1. Th3GeO8 (space group I-42m): DFT-r2SCAN V/N 14.2 Å3/atom
2. LuPtP (space group P-6m2), (10-11) surface: PET-MAD (on structures that it relaxed, not DFT) Ea(CH4(g) dissociative adsorption, MLIP//MLIP) 0.89 eV